formula	theory	remark	stretched B-H bond length in the TS geometry (bond breaking) [Å]	magnitude of the imaginary vibrational wavenumber at the saddle point, slab kept rigid [cm⁻¹]	q$_{ads}$(TS), net Bader charge [e]	E$_{ZPE}$(TS) − E$_{ZPE}$(IS) [eV]
bond scission of adsorbed BH$_{3}$ that gives BH$_{2}$* and H* on molybdenum (111)	rev-vdW-DF2	-	1.66	489	-0.92	-0.07
bond scission of adsorbed BH$_{3}$ that gives BH$_{2}$* and H* on nickel (111)	rev-vdW-DF2	-	1.63	522	-0.22	-0.08
bond scission of adsorbed BHCl$_{2}$ that gives BCl$_{2}$* and H* on iridium (111)	rev-vdW-DF2	the saddle is mainly another motion than the bond's breaking	1.22	374	-0.14	-0.04
the reaction BHOCH(CH2N(CH3)2)(CH3)* → BOCH(CH2N(CH3)2)(CH3)* + H* on Cu(111)	rev-vdW-DF2	-	1.88	614	-0.10	-0.11
the reaction BH2N(C(CH3)(NCH3))(CH3)* → BHN(C(CH3)(NCH3))(CH3)* + H* on Ru(10-15)	rev-vdW-DF2	-	1.79	612	-0.69	-0.08